harmonic transition-state theory on RPBE//rev-vdW-DF2 predicts that dissociation of adsorbed SiBr2N(CH3)2 into SiBrN(CH3)2* and Br* on Si-terminated t-WSi2(112) (tetragonal) has a log10 of the forward rate constant in s⁻¹ (200 °C) of 11.7, a log10 of the forward rate constant in s⁻¹ (300 °C) of 11.9, a log10 of the forward rate constant in s⁻¹ (400 °C) of 12.0 and a log10 of the backward rate constant in s⁻¹ (300 °C, per site at unit coverages) of 7.8.

HSE06 gives the iron-hydrogen pair (Fe_i–H_i) in diamond cubic Si (N↑ − N↓ equivalent to 3 μB at q = +2 and 2 μB at q = +1, higher-lying local minimum at q = +2) (remark: such energies were too low in their lab check) a vertical emission energy if radiative (electron capture at charge +2) of 0.81 eV and a vertical photoionization energy (hole release from charge +2) of 0.33 eV.

HSE06 ΔSCF on r2SCAN+rVV10 geometries gives a Si atom (in C2H6ClSi; bonded to 2 C and Cl, and to O of the surface) of the adsorbed product of the step O-H* + SiMe3Cl → O-SiMe2Cl* + CH4 on α-cristobalite SiO2(101) with 4.9 single silanols per nm² (coverage 0.61 per nm²) (remark: not checked against measurements; the product may have lower forms) a core-level Si 2p3/2 binding-energy shift (relative to Si bonded to 3 C and Cl in gaseous SiMe3Cl) of 0.93 eV.

r2SCAN+rVV10 gives polar Pca2₁ orthorhombic ZrO2 (coherent with the (111) plane of the polar phase at +3% biaxial strain, in its own most stable orientation) a volume per cation site of 35.05 Å³ and a mean in-plane stress (positive if tensile) of 8.2 GPa.

r2SCAN predicts that an H atom (neighbours Zn at 1.64 Å (which has 3 O), Ga at 1.68 Å (4 O); nearest O at 2.38 and 2.57 Å) at interstitial H (charge -1; as H on metal; nearest metals Zn at 1.7 Å, Ga at 1.7 Å, Ga at 3.1 Å, In at 3.4 Å and In at 3.4 Å) in non-crystalline InGaZnO4 (remark: such values missed their lab check, which had only other elements; a learned potential made the glass; usually not the lowest form at this charge; includes a lasting rearrangement of the glass) has a quadrupole coupling C_Q of ²H of 0.078 MHz and a field-gradient asymmetry η of 0.31.

transition-state theory on RPBE//r2SCAN+rVV10 gives the etch step (*Ge)(*GeH)(*Si)Si(OH) + H2O(g) + H2O(g) → (*Ge)(*GeH)Si(OH)2 + *SiH + H2O(g) (H2O breaking the Si-Si back bond, with a second H2O as the proton's relay) on Si0.5Ge0.5(100) with coadsorbed OH (on every dimer Si) and H (on every dimer Ge) in an alternating-side pattern along the row (scission of the 2.36 Å bond at the Si center initially coordinated by one O (1.66 Å), one Si (2.36 Å) and two Ge (2.40, 2.47 Å), 1.22 nm² cell) (remark: r2SCAN+rVV10 missed its lab check on barriers; one random arrangement of the alloy) a log10 of the rate constant of crossing the barrier in s⁻¹ (from the adsorbed state, 25 °C) of -20.5, a log10 of the rate constant of crossing the barrier in s⁻¹ (from the adsorbed state, 250 °C) of -7.0 and a log10 of the rate constant of crossing the barrier in s⁻¹ (from the adsorbed state, 600 °C) of 0.1.

harmonic transition-state theory on rev-vdW-DF2 predicts that the reaction Ni(Me-amd)2* → Ni(Me-amd)* + Me-amd* on Al/Ni-terminated NiAl(110) precovered with 4.9 CN per nm² (1.64 nm² cell, Me-amd: N,N'-dimethylacetamidinate) (remark: this method missed its lab check on clean surfaces' barriers; the saddle has no imaginary mode on a rigid slab; the barrier may be too low, as DFT didn't follow the whole path; may be too fast, as any rise to the separated fragments isn't counted) has a log10 of the backward rate constant in s⁻¹ (300 °C, per site at unit coverages) of -2.3.

r2SCAN predicts that the self-adatom on the (331) surface of face-centered cubic copper (unreconstructed surface, larger 180-site supercell) (remark: not checked against measurements) has a formation energy (against the bulk) of 0.30 eV.

HSE06 predicts that the cobalt interstitial (Co_i) in baddeleyite-type HfO2 (charge +3, spin 1, about Ci symmetry, nucleus: Hf with 7 O at 2.01 to 2.30 Å, 4.72 Å from the atom with the most spin, mean of 2 alike) (remark: hardly checked against measurements for such a metal; the isotropic part lacks core polarization) has a principal ¹⁷⁷Hf hyperfine value (smallest in size) of 0.60 MHz, a principal ¹⁷⁷Hf hyperfine value (middle in size) of 0.63 MHz and a principal ¹⁷⁷Hf hyperfine value (largest in size) of 1.62 MHz.

PBE0-D3(BJ)//ωB97X-D3(BJ) predicts that the gas-phase dissociative electron attachment e⁻ + Ni(EtCp)F → Ni(EtCp) + F⁻ (remark: not checked against measurements) has a thermochemical threshold energy at 0 K of 2.01 eV.

PBEsol predicts that the tin-vacancy pair (Sn_Ni–V_Ni) in MnP-type NiSi (ground-state configuration along the migration path) (remark: a rival form or path lies close; not checked against measurements) has a lowest principal value of the elastic dipole (positive if it expands the crystal) of 7.2 eV, a middle principal value of the elastic dipole (positive if it expands the crystal) of 12.2 eV and a highest principal value of the elastic dipole (positive if it expands the crystal) of 14.0 eV.

r2SCAN on r2SCAN+rVV10 geometries predicts that a surface Al atom (bonded to 3 N and F; 1.8 Å below the adsorbate-free surface's top heavy atom) beside intact adsorbed HfCl4 on AlN(0001) with 3/4 ML of F (1 ML = one per top-layer Al atom) (θ = 1.00 nm⁻²) (remark: the slab has an unscreened polarization field; a bond of the surface opens) has a Bader charge of Al (ground state) of 2.43 e and a Bader charge of Al (with the core hole, counting its charge) of 2.69 e.

binary-encounter-Bethe (BEB) theory on Hartree-Fock orbitals with an ωB97M-V threshold gives gaseous InMe2(NCO) (name: (isocyanato)dimethylindium) (remark: not checked against measurements) a total electron-impact ionization cross section at 70 eV of 13.5 Å², a total electron-impact ionization cross section at 100 eV of 13.5 Å², a total electron-impact ionization cross section at 200 eV of 11.3 Å², a total electron-impact ionization cross section at 500 eV of 6.91 Å² and a total electron-impact ionization cross section at 1000 eV of 4.28 Å².

transition-state theory on HSE06-D3(BJ)//r2SCAN+rVV10 gives the reaction N-H* + Ru(tmm)(CO)3 → N-Ru(CO)3(tmm·H)* (Ru(tmm)(CO)3 = tricarbonyl(trimethylenemethane)ruthenium) at a full inhibitor layer of butyltrihydroxysilane (bound by Si(nBu)(OH)3 + NH2* → SiC4H11O3* + NH3; 3.4 per nm²) on a-Si3N4 slab terminated by NH2 (4.3 nm⁻²) and NH (4.3 nm⁻²) (supercell area 1.16 nm², p_gas = 10 Pa) (remark: not checked against measurements; from a constrained structure, not a true saddle; its edge-sharing tetrahedra may be unusually reactive; one patch of a glass that a learned potential made; the slab has a lower form; with estimated vibrations) a log10 of the rate constant of the reaction from the adsorbed state in s⁻¹ (250 °C) of -31.7.

r2SCAN gives an O atom (bonded to 1 Ga and 3 Zn at 1.87 to 2.03 Å) in amorphous Ga-Zn mixed oxide with a molar Ga-to-Zn ratio of 1:5 (quenched, defect-free, sample ID 1) (remark: such values missed their lab check; a learned potential made the glass; the sign means little, as η is near 1) a quadrupole coupling C_Q of ¹⁷O of 2.51 MHz and a field-gradient asymmetry η of 0.97.

HSE06 (relaxed in HSE06) + transition-state theory with r2SCAN prefactors predicts that oxygen vacancy in amorphous In2O3 (mean over samples) (remark: a learned potential made the glass; not checked against measurements) has a log10 of the defect's diffusivity in cm²/s (at 100 °C, Fermi level at the conduction band minimum, with trapping at charge 0) of -16.6, a log10 of the defect's diffusivity in cm²/s (at 200 °C, Fermi level at the conduction band minimum, with trapping at charge 0) of -13.4, a log10 of the defect's diffusivity in cm²/s (at 300 °C, Fermi level at the conduction band minimum, with trapping at charge 0) of -11.3 and a log10 of the defect's diffusivity in cm²/s (at 400 °C, Fermi level at the conduction band minimum, with trapping at charge 0) of -9.8.